DFT results

gallium monoarsenide (space group F-43m, No. 216), uniaxial tension along [111] superimposed on a constant hydrostatic tensile stress of 2 GPa, other stress components relaxed, stress and strain relative to the hydrostatic state / r²SCAN / separation of the gallium–arsenic neighbours most extended by the load at 12.5% applied tensile strain: 2.778 Å / separation of the gallium–arsenic neighbours most extended by the load at 13.8% applied tensile strain: 2.827 Å / separation of the gallium–arsenic neighbours most extended by the load at 15% applied tensile strain: 2.876 Å / separation of the gallium–arsenic neighbours most extended by the load at 17.5% applied tensile strain: 2.999 Å